Task: estimate the r²SCAN+rVV10 result for Cr₄Te₈V [P-3m1].
Answer: states at the Fermi level 0.30 per eV per atom

Task: estimate the r²SCAN+rVV10 result for CrTe₆Ti₂ [C2/m].
Answer: states at the Fermi level 0.25 per eV per atom

Task: estimate the r²SCAN result for B₂Co₅CuSc₂ [P4/mbm].
Answer: states at the Fermi level 0.46 per eV per atom

Task: estimate the r²SCAN result for P₃ScY₂ [I4/mmm].
Answer: states at the Fermi level 0.084 per eV per atom

Q: What does r²SCAN+rVV10 give for CY₃ [Immm]?
A: The states at the Fermi level is 0.65 per eV per atom.

Task: estimate the r²SCAN result for Ca2IrPtAl4 [Amm2].
Answer: states at the Fermi level 0.44 per eV per atom

Q: What does r²SCAN+rVV10 give for Ba₄Bi₃ [I-43d]?
A: The states at the Fermi level is 1.05 per eV per atom.

Q: What does r²SCAN give for NiZnAl4 [I41/amd]?
A: The states at the Fermi level is 0.30 per eV per atom.